Simulation summary

Crystal, Symmetry, Functional, Result
Y3NiAl5, P-62m, SCAN, ΔHf -0.63 eV/atom
Hf2MnN, Cmcm, optB86b-vdW, magnetic moment 0.85 μB/atom